boron grain-boundary diffusion along the CSL Σ5 (210)[001] symmetric tilt boundary in face-centred cubic copper | DFT (PBEsol) (remark: the same calculation in r2SCAN missed its lab check; may depend on the cell's width) | interstitial B E$_m$ ∥ [1$\bar{2}$0]: 1.54 eV